Calculated properties

crystal; symmetry; case; functional; result
Co2Cu5Al; R-3m; +1.5% uniaxial strain along [0001]; DFT (PBEsol); net spin moment 0.4 μB/atom
Te2PtS6; C2/m; +1.5% uniaxial strain along [010]; r²SCAN+D3(BJ); atomic volume 24 A^3/atom